Calculated properties

## (Y, P)-codoped t-HfO₂ (P42/nmc) with dopants on 3.12% and 3.12% of cation sites, respectively, stress-free, one quasi-random Hf30YPO64 cell
GGA-PBEsol results
remark: not checked against measurements; the tetragonal cell is distorted, and is tetragonal only on average
calculated band-gap energy (counting any defect levels): 4.47 eV

## the reaction Ru(CH2CHCHCH2)(PhEt)* + O* → Ru(PhEt)* + CH2CHCHCH2O* on Ru(0001) precovered with 7.5 O per nm², 1.59 nm² cell, PhEt: ethylbenzene
optB88-vdW//rev-vdW-DF2 results
remark: the same calculation in rev-vdW-DF2 missed its lab check on clean surfaces' barriers; the barrier may be far too high, as the path may not begin at the reactant's lowest pose; the clean surface was searched harder than the layer; only an estimate, as no saddle converged; the clean surface's cell may differ in width; the clean surface's value is doubtful; it binds differently on the clean surface
transition-state destabilisation relative to the clean surface, both energies referenced to the gas (positive = less stable): 1.62 eV

## near-interface V_O–N complex for La-doped HfO₂/SiO₂ on Si(001), 0.2 Å into the amorphous HfO2 from interface 2, the first interface of SiO2 with HfO2
HISS results
remark: one site in one model; includes a wider rearrangement of the stack; a lower structure may be missing; not checked against measurements
reaction energy ΔE for passivation with a reservoir of N₂ molecules (Fermi level in the middle of the silicon band gap, negative when exothermic): 1.12 eV
defect passivation energy with NH₃ as the reactant and 3/2 H₂ as the byproduct (Fermi energy at the center of the silicon bandgap, negative if exothermic): 2.35 eV

## Zn(CH₃)₂ + NH₂ → Zn(CH₂)(CH₃) + NH₃ (abstraction, gas phase)
PW6B95-D3(BJ)//ωB97X-D3(BJ) results
remark: the same calculation in ωB97M-V missed its lab check on activation energies
ΔH‡(298 K) relative to separated reactants on the doublet surface: 22.9 kJ/mol

## amorphous multicomponent oxide with In, Ga and Zn cations in a mole ratio of 2:1:2, Ga atom (neighbours O at 1.84, 1.97, 1.99 and 2.19 Å; H at 1.56 Å; nearest metal Ga at 3.07 Å; 1.56 Å from the defect) at an O vacancy with one H 2.9 Å away (charge -1; as H on metal; the missing O was bonded to 2 Ga and 1 Zn; the metals nearest to the vacant site are In at 2.1 Å, In at 2.1 Å, Zn at 2.2 Å, Zn at 3.3 Å and Ga at 3.4 Å)
r²SCAN results
remark: such values missed their lab check; a learned potential made the glass; it may ionize in a larger cell; metals trap two of the electrons, and in HSE06 such forms are almost never as stable as charge +1; includes a lasting rearrangement of the glass; the sign means little, as η is near 1
C_Q(⁷¹Ga): 18.3 MHz
quadrupolar asymmetry parameter η_Q: 0.94

## Mg diffusion along the coincidence interface of Cu(111) with Al-terminated α-Al2O3(0001), matched at 13:4 surface cells, rotated by 13.9°, Al2O3 strained by -4.2% and -4.2%
GGA-PBEsol results
remark: the same calculation in r2SCAN missed its lab check; an idealized interface; metastable, as the host can rebuild around the defect; the cell's two interfaces act on each other across the thin layer
energy barrier for migration along [-101] of the pair formed by Mg on a Cu site and a Cu vacancy: 1.58 eV
energy barrier for migration along [1-21] of the pair formed by Mg on a Cu site and a Cu vacancy: 1.58 eV
Mg interstitial(cy) migration barrier along [-101]: 1.26 eV
Mg interstitial(cy) migration barrier along [1-21]: 1.26 eV

## the gas-phase ion-pair formation e⁻ + Ru(CO)3(NH3) → Ru(CO)2(NH3)⁻ + CO⁺ + e⁻
CCSD(T)//ωB97X-D3(BJ) results
remark: not checked against measurements; some of this molecule's thresholds have a large triples correction
E_th (thermochemical, 0 K): 14.90 eV

## gas-phase reaction InClI₂ + HI → InI₃ + HCl
transition-state theory with Eckart tunneling on r²SCAN-D4//ωB97X-D3(BJ) results
remark: the same calculation in ωB97M-V missed its lab check on rates; overstated, as the saddle lies below the reactants
log10 k_HPL at 100 °C (k in cm³/molecule/s): -10.3
log10 k_HPL at 200 °C (k in cm³/molecule/s): -11.0
log10 k_HPL at 300 °C (k in cm³/molecule/s): -11.4
log10 k_HPL at 400 °C (k in cm³/molecule/s): -11.7

## post-reactive complex in the gas-phase reaction of Ni(CH₂CHCH₂)₂ with CH₃CH₂OH to give Ni(CH₂CHCH₂)(CH₃CH₂O) and CH₃CHCH₂, singlet
ωB97M-V//ωB97X-D3(BJ) results
remark: not checked against measurements
H_rel (298 K, separated reactants as zero): -15.4 kJ/mol

## Si-I, pair made of Sb at a substitutional site and S at a substitutional site, in its lowest form at each charge
HSE results
variation in defect formation energy with Fermi level at the top of the valence band, charge state +1, isotropic volume change of -1.5%: 94 meV
variation in defect formation energy with Fermi level at the top of the valence band, charge state +1, isotropic volume change of +1.5%: -95 meV
ΔE_f at -2% biaxial strain in the (001) plane, lowest-energy defect orientation, q = +1, E_F = E_VBM: 220 meV
ΔE_f at +2% biaxial strain in the (001) plane, lowest-energy defect orientation, q = +1, E_F = E_VBM: -18 meV
formation energy at -1% strain under [110] uniaxial stress relative to the unstrained crystal, charge state +1, energetically most favourable orientation, Fermi level at the valence band maximum: 61 meV
formation energy at +1% strain under [110] uniaxial stress relative to the unstrained crystal, charge state +1, energetically most favourable orientation, Fermi level at the valence band maximum: -50 meV

## pristine Mo(110), ordered monolayer of the carboxylic acid C12H22O2 (R-COOH → RCOO* + ½ H2, R = undec-10-enyl), 3.58 molecules per nm², 1 per cell
rev-vdW-DF2 results
remark: not checked against measurements; a carboxylate has bent over, and binds through its carbon too
energy of reaction per attached molecule starting from the unfunctionalised substrate and the gas (negative if downhill): -3.16 eV
energy change per unit area on reaction of the gas with the uncoated surface (negative if energy is released): -11.3 eV/nm²

## tetragonal InAlP₂ (P-4m2), Ir on the In site
DD-RSH-CAM results
remark: spin-orbit coupling matters here, and is left out; less sure for a partly filled d or f shell
(1+/0) charge transition level above the VBM: 0.79 eV
(1+/0) charge transition level below the CBM: 1.59 eV
(0/1-) charge transition level above the VBM: 1.40 eV
(0/1-) charge transition level below the CBM: 0.97 eV
(1-/2-) charge transition level above the VBM: 2.04 eV
(1-/2-) charge transition level below the CBM: 0.34 eV

## hydroxylated SnO₂(110) surface of rutile carrying 4.7 terminal plus 4.7 bridging OH per nm², surface O atom (bonded to 2 Sn, and to Ga of the adsorbate; 0.7 Å below the adsorbate-free surface's top heavy atom) beside the adsorbed product of the step O-GaMe2* + H2O → O-GaMe(OH)* + CH4 (earlier: GaMe3 binds at O-H and loses Me as CH4), coverage 0.78 per nm²
r²SCAN ΔSCF on r²SCAN+rVV10 geometries results
remark: its lab check passed, but had no case like this; the product may have lower forms
O 1s BE (vs. E_vac of the adsorbate-free surface, one-point calibration to experiment): 536.20 eV
O 1s binding energy shift relative to the substrate peak: 0.19 eV
O 1s initial-state shift vs. the substrate line: 0.00 eV
final-state (screening) contribution to the O 1s binding energy shift from the substrate line: 0.19 eV

## F transfer to the surface (TaF₅* → TaF₄* + F*) on the Si-terminated TaSi₂(10-12) slab with a preadsorbed I layer of 6.5 atoms nm⁻², 1.53 nm² cell
optB88-vdW//rev-vdW-DF2 results
remark: the same calculation in rev-vdW-DF2 missed its lab check on clean surfaces' barriers; the surface itself rearranges; an adsorbed state may be short-lived; the search may have missed a lower arrangement of the layer
E_TS − E_IS, with the adsorbed reactant as initial state: 1.46 eV

## rutile GeO2 (P42/mnm) with F on 3.12% of the O sites (2.2×10²¹ cm⁻³), periodic array of neutral dopants, at the undoped r2SCAN lattice, no spin-orbit coupling
r²SCAN results
remark: the same calculation in HSE06 missed its lab check
c-axis optical effective mass of the undoped host at the same electron density in the rigid-band approximation: 0.492 m0
optical effective mass for E ⊥ c (pure host, rigid bands, equal electron count): 0.597 m0

## the aqueous cleavage of the Si-Si bond of Si(OH)3-SiH2F (a cluster model of silicon) by F⁻, 3 further explicit waters, etchant at 1 mol/L, associative path
DLPNO-CCSD(T)/CBS//B3LYP-D4 plus ωB97M-V/SMD solvation results
remark: this method missed its lab check
ΔG of the reactant complex vs. separated reactants (25 °C): 16.9 kJ/mol
ΔG of TS1 for Si-F bond formation at 25 °C with respect to the separate reactants: 32.7 kJ/mol
free energy ΔG of the reaction intermediate referenced to infinitely separated reactants (adduct, 25 °C): 20.6 kJ/mol
relative Gibbs free energy of transition state 2 at 25 °C (Si–Si bond cleavage and H transfer, separated reactants taken as zero): 52.1 kJ/mol
relative Gibbs energy of the post-reaction complex (25 °C, separated reactants as zero): -96.5 kJ/mol

## polar Pca2₁ Hf₀.₅Zr₀.₅O₂ with cation-site fractions of 12.5% Y and 6.25% Mo, stress-free, one quasi-random Hf13Zr13Y4Mo2O64 cell, uniform polarization reversal through the tetragonal structure
r²SCAN results
remark: the same calculation in r2SCAN+rVV10 missed its lab check; the tetragonal structure is distorted; real films switch at far lower fields
forward intrinsic coercive field (maximum-slope estimate from the switching path): 8.2 MV/cm
intrinsic E_c from the steepest slope of the path (backward): 8.2 MV/cm

## GaN(10-10), with one NH2 on each top Ga and one H on each top N, O atom (bonded to N of the surface) of reacted O3 (split into H2NO (with NH2 from the slab, with no bond to the surface) and O2 (on Ga)), coverage 1.01 per nm²
r²SCAN on r²SCAN+rVV10 geometries results
remark: other products may be lower
ground-state QTAIM charge of O: -0.36 e

## oxygen vacancy with incorporated hydrogen near the interface between amorphous ZrO₂ and the amorphous Al₂O₃ beneath it, 1.9 Å into the amorphous Al2O3 from interface 1
HISS results
remark: one site in one model; the passivant doesn't stay bonded at the defect; includes a wider rearrangement of the stack; the same calculation in HSE06 missed its lab check
defect level (+3/+1) above E_V of a-ZrO₂: 4.22 eV

## gas-phase reaction SiCl(CH₃)₃ + PH₃ → CH₃Si(CH₃)₂PH₂ + HCl
PBE0-D3(BJ)//ωB97X-D3(BJ) results
remark: the same calculation in ωB97M-V missed its lab check on activation energies
ΔH_TS (298 K, singlet, step 2 of 2, vs. separated reactants): 133.0 kJ/mol

## glassy ZrSiO₄, one H2 molecule, at one cell's bottleneck, in a ring of 2 Zr, 3 Si and 5 O atoms, centred 1.96 Å from the nearest atom of the undisturbed glass, closest contact H to O 2.12 Å
r²SCAN+rVV10 results
remark: a learned potential made the glass
length of the diffusive jump over the energy barrier: 4.9 Å
maximum net displacement of a glass atom in the jump over the barrier: 0.1 Å
activation energy for that single hop out of the shallower well (coarser computational settings): 0.85 eV
hopping barrier for that one jump from its deeper minimum, using coarser settings: 0.92 eV

## rhombohedral LaAlO₃ (R-3c), Gd on the Al site
r²SCAN results
Gd–O nearest-neighbour bond length for charge +1: 2.12 Å
displacement of Gd from the lattice site in charge state +1: 0.06 Å
Gd–O nearest-neighbour bond length for charge 0: 2.13 Å
displacement of Gd from the lattice site in charge state 0: 0.00 Å

## α-cristobalite SiO₂(101) at 4.9 single silanols nm⁻² after addition of HCl (2.5 nm⁻²), one impact of a neutral 25 eV Ar atom, incident along the normal, on a line that passes 1.64 Å from O 0.3 Å below the top and 1.97 Å from H at the top, slab at 0 K, depths below the host's highest atom, negative above it
r²SCAN molecular dynamics results
remark: the total energy wasn't well conserved; one trajectory, not a mean
rise in potential energy 37 fs into the simulation: 2.84 eV
rise in potential energy 43.5 fs into the simulation: 4.19 eV
rise in potential energy 54.8 fs into the simulation: 13.55 eV
rise in potential energy 90.8 fs into the simulation: 14.03 eV
rise in potential energy 165.8 fs into the simulation: 11.66 eV
rise in potential energy 285.8 fs into the simulation: 7.37 eV

## a 6-layer stack of BN in Ab Ca Ab Bc Ca Ab stacking, sites lettered from the bottom, anions in capitals
rev-vdW-DF2 with spin-orbit coupling results
remark: not checked against measurements
share of the CBM partial charge density in layer 5 from the bottom: 39 %
share of the CBM partial charge density in layer 6 from the bottom: 32 %